Simulation summary

Q: What does r2SCAN meta-GGA give for the (101̄1) facet of Fe₃LaBa₂O₉ (P3̄m1, #164) (top layer a half layer of FeO₂, then BaO and, on the other side, top layer a half layer of FeO₂, then O)?
A: The mean tensile surface stress averaged over directions is 0.2 N/m.